Simulation summary

- aluminium oxide hydroxide [No. 19]: G0W0 from r²SCAN calculated direct QP gap (G₀W₀+SOC) 9.53 eV, calculated ΔE_g (direct minus fundamental, SOC-corrected G0W0) 0.00 eV
- RhAgK2F6 [No. 9]: PBEsol ΔH_f -1.95 eV atom⁻¹